Simulation summary

compound	symmetry	case	theory	remark	eigenvalue of A(³¹P) closest to zero [MHz]	median-magnitude eigenvalue of A(³¹P) [MHz]	largest-magnitude principal value of the ³¹P hyperfine tensor [MHz]
GaP	-	vacancy–H complex (V_P–Hᵢ), charge -1, spin 1/2, about Cs symmetry, nucleus: P with 4 Ga at 2.35 to 2.40 Å, 2.4 Å from the atom with the most spin	HSE06	the isotropic part lacks core polarization	178	182	239
zinc-blende InP	F-43m	C on P's site next to C on P's site, charge +1, spin 1/2, about Cs symmetry, nucleus: P with 4 In at 2.54 to 2.60 Å, 2.56 Å from the atom with the most spin, mean of 2 alike	HSE06	this charge is never the stable one; the isotropic part lacks core polarization	55.8	57.2	102